K$_{4}$Pd$_{2}$Sn$_{9}$ (I4mm) by PBE -> volumetric mass density 4.46 g/cc, formation energy with respect to competing phases 27 meV/atom, cohesive energy 2.92 eV per atom